Computed values

- In3BN2P2 (P-4m2): r2SCAN near-Fermi-level density of states (DOS, window half-width ≈ 0.2 eV) 0.096 states/eV per atom